{"compound": "TS1 (aqueous In–As cleavage by OH⁻, In(OH)2(H2O)-AsH2 cluster model of InAs)", "system": "6 further explicit waters, etchant at 1 mol/L, hydrolysis; at this point: In-As breaks", "method": "ωB97M-V/SMD//B3LYP-D4", "In-As WBO (bond to leaving group)": 0.19, "central In atomic charge (IAO) [e]": 1.49, "charge of the departing As atom in the intrinsic atomic orbital basis [e]": -0.63}